[r2SCAN+rVV10] Ba4Sb2O (space group No. 107): distance to the next valence band = 0.00 eV
[r2SCAN meta-GGA] La4IrPt (space group C2/m): states at Fermi level with spin-orbit coupling = 0.90 per eV per atom, cohesive energy with spin-orbit coupling = 5.25 eV/atom
[HSE06 hybrid DFT] NaSr3OsO6 (space group No. 167): calculated least direct gap = 2.80 eV
[r2SCAN meta-GGA] AgHg2PdF8 (space group No. 10): sizes of spin moments (with spin-orbit coupling, Pd) = 0.62 μB
[r2SCAN meta-GGA] LaPtO3 (space group No. 12): hole mass (at 4° from c) = 1.4 m_e, hole mass (along b) = 1.9 m_e, hole mass (at 4° from the normal to the bc plane) = 2.7 m_e
[r2SCAN+rVV10] Hg3Ga2I2 (space group No. 10): band centre from the Fermi level (filled shells, I 5p) = -3.76 eV
[r2SCAN meta-GGA] BaSr4Al5Sn (space group No. 187): bulk modulus = 37 GPa
[r2SCAN meta-GGA] Ti6RuAl (space group No. 12): interband ε2 (3 eV) = 17, interband ε2 (5 eV) = 9.2
[r2SCAN meta-GGA] Na6OsO6 (space group R-3): electron density of states mass = 11 m_e, effective density of conduction states at 300 K = 9.5e+20 per cm³, distance to the next conduction band of its spin = 0.54 eV, hole mass = 8.8 m_e, hole density of states mass = 11 m_e, effective density of valence states at 300 K = 9.3e+20 per cm³
[r2SCAN meta-GGA] La2Ni4CuP3 (space group P-4m2): plasma frequency = 3.17 eV, rms Fermi velocity = 3.57 ×10⁵ m/s, resistivity times mean free path = 18.6 ×10⁻¹⁶ Ω m², lowest plasma frequency = 1.69 eV, highest plasma frequency = 3.70 eV, resistivity times mean free path along best axis = 13.8 ×10⁻¹⁶ Ω m²
[r2SCAN meta-GGA] Tl4Pa3SbO12 (space group No. 229): mean Bader charge (Tl) = 0.75 e, mean Bader charge (Pa) = 2.98 e, mean Bader charge (Sb) = 2.99 e, mean Bader charge (O) = -1.24 e
[r2SCAN+rVV10] Ca2Sn2Se5 (space group Cmc21), 119Sn Mössbauer spectrum: mean isomer shift against CaSnO3 or SnO2 = 2.67 mm/s